{"compound": "CoSnSb", "space_group": "F-43m", "method": "DFT (r2SCAN)", "atomic volume [Å³ per atom]": 19.7}
{"compound": "AgRhPbS4", "space_group": "Imma", "method": "DFT (r2SCAN)", "atomic volume [Å³ per atom]": 21.3}
{"compound": "ZrPb", "space_group": "Cmcm", "method": "hybrid DFT (HSE06)", "atomic volume [Å³ per atom]": 24.5}
{"compound": "AlHfZn", "space_group": "I4mm", "method": "DFT-PBEsol", "atomic volume [Å³ per atom]": 16.7}